Simulation summary

Calculations on an ordered monolayer of the phosphonic acid C6H2F5O3P (R-PO(OH)2 → RPO3H* + ½ H2, R = pentafluorophenyl) on unmodified silver (111) (3.47 molecules per square nanometre, with 2 in the computational cell) with rev-vdW-DF2 (remark: this kind of calculation missed its lab check; such tilts were far too large) yield a mean tilt of the tails from the surface normal of 40.5 degrees.

With rev-vdW-DF2, we obtain for an ordered monolayer of the sulfonic acid C18H38O3S (R-SO3H → RSO3* + H*, R = octadecyl, H* on a surface anion) on clean wurtzite ZnO(10-10) (2.39 molecules per square nanometre, with 2 in the computational cell) (remark: this kind of calculation missed its lab check; such tilts were far too large) a mean tilt of the tails from the surface normal of 64 degrees.

With rev-vdW-DF2, we obtain for an ordered monolayer of the thiol C7H8S (R-SH → RS* + ½ H2, R = benzyl) on unmodified tantalum (110) (3.72 molecules per square nanometre, with 2 in the computational cell) (remark: this kind of calculation missed its lab check; such tilts were far too large; a ring has leant over, and binds through its carbons) a mean tilt of the tails from the surface normal of 76 degrees.

With rev-vdW-DF2, we obtain for an ordered monolayer of the sulfonic acid C4H10O3S (R-SO3H → RSO3* + H*, R = butyl, H* on a surface anion) on bare tetragonal SrTiO3(001), TiO2-ended (4.95 molecules per square nanometre, with 3 in the computational cell) (remark: this kind of calculation missed its lab check; such tilts were far too large) a mean tilt of the tails from the surface normal of 21.7 degrees.

With rev-vdW-DF2, we obtain for an ordered monolayer of the amine C12H27N (R-NH2 → RNH2*, R = dodecyl) on pristine (110) surface of rutile TiO$_2$ (5.23 molecules per square nanometre, with 2 in the computational cell) (remark: this kind of calculation missed its lab check; sensitive to the slab's thickness; such tilts were far too large; not every molecule is bonded to the surface) a mean tilt of the tails from the surface normal of 24.5 degrees.

With rev-vdW-DF2, we obtain for an ordered monolayer of the alcohol C10H5F17O (R-OH → RO* + ½ H2, R = 1H,1H,2H,2H-perfluorodecyl) on bare RuAl(110) (3.19 molecules per nm², 2 per cell) (remark: this kind of calculation missed its lab check; r2SCAN+rVV10's magnetism here may be an artefact; such tilts were far too large) a mean tilt of the tails from the surface normal of 39 degrees.

Calculations on an ordered monolayer of the alkyne C12H5F17 (C-H* + R-C≡CH → C-CH=CHR*, R = 1H,1H,2H,2H-perfluorodecyl) on H-passivated diamond(111) surface, with every outermost C atom capped by one H (3.65 molecules per square nanometre, with 2 in the computational cell) with rev-vdW-DF2 (remark: this kind of calculation missed its lab check; such tilts were far too large) yield a mean tilt of the tails from the surface normal of 30.5 degrees.

With rev-vdW-DF2, we obtain for an ordered monolayer of the phosphonic acid C10H6F17O3P (R-PO(OH)2 → RPO3H* + H*, R = 1H,1H,2H,2H-perfluorodecyl, H* on a surface anion) on pristine (110) surface of rutile SnO$_2$ (1.86 molecules per square nanometre, with 2 in the computational cell) (remark: this kind of calculation missed its lab check; sensitive to the slab's thickness; such tilts were far too large; protons moved, so the layer isn't quite the equation's product) a mean tilt of the tails from the surface normal of 63.5 degrees.

Calculations on an ordered monolayer of the alkyne C14H26 (Ge-H* + R-C≡CH → Ge-CH=CHR*, R = dodecyl) on Ge(111) surface whose outermost atoms are each bonded to one terminal H (4.81 molecules per square nanometre, with 2 in the computational cell) with rev-vdW-DF2 (remark: this kind of calculation missed its lab check; such tilts were far too large) yield a mean tilt of the tails from the surface normal of 35.5 degrees.

With rev-vdW-DF2, we obtain for an ordered monolayer of the thiol C6HF5S (R-SH → RS* + H*, R = pentafluorophenyl, H* on a surface anion) on uncoated AlN(10-10) substrate (2.59 molecules per square nanometre, with 2 in the computational cell) (remark: this kind of calculation missed its lab check; such tilts were far too large) a mean tilt of the tails from the surface normal of 66.5 degrees.

With rev-vdW-DF2, we obtain for an ordered monolayer of the amine C8H19N (R-NH2 → RNH2*, R = octyl) on clean tetragonal W$_2$N(001) with the β-Mo$_2$N structure (3.64 molecules per square nanometre, with 2 in the computational cell) (remark: this kind of calculation missed its lab check; such tilts were far too large) a mean tilt of the tails from the surface normal of 50 degrees.

Calculations on an ordered monolayer of the phosphonic acid C11H23O3P (R-PO(OH)2 → RPO3H* + ½ H2, R = undec-10-enyl) on bare Ir(111) (4.49 molecules per nm², 2 per cell) with rev-vdW-DF2 (remark: this kind of calculation missed its lab check; such tilts were far too large) yield a mean tilt of the tails from the surface normal of 40.5 degrees.

Calculations on an ordered monolayer of the amine C8H19N (R-NH2 → RNH2*, R = octyl) on uncoated MgO(100) substrate (4.55 molecules per square nanometre, with 2 in the computational cell) with rev-vdW-DF2 (remark: this kind of calculation missed its lab check; such tilts were far too large) yield a mean tilt of the tails from the surface normal of 38.5 degrees.

Calculations on an ordered monolayer of the carboxylic acid C13H23F3O2 (R-COOH → RCOO* + ½ H2, R = 12,12,12-trifluorododecyl) on unmodified rhodium (111) (4.6 molecules per square nanometre, with 2 in the computational cell) with rev-vdW-DF2 (remark: this kind of calculation missed its lab check; such tilts were far too large) yield a mean tilt of the tails from the surface normal of 31.5 degrees.

With rev-vdW-DF2, we obtain for an ordered monolayer of the carboxylic acid C13H26O2 (R-COOH → RCOO* + H*, R = dodecyl, H* on a surface anion) on pristine α-Al$_2$O$_3$(1-102) (2.74 molecules per square nanometre, with 2 in the computational cell) (remark: this kind of calculation missed its lab check; such tilts were far too large) a mean tilt of the tails from the surface normal of 61.5 degrees.

Calculations on an ordered monolayer of the sulfonic acid C4H10O3S (R-SO3H → RSO3* + ½ H2, R = butyl) on bare Cu(100) (4.51 molecules per nm², 2 per cell) with rev-vdW-DF2 (remark: this kind of calculation missed its lab check; such tilts were far too large) yield a mean tilt of the tails from the surface normal of 38 degrees.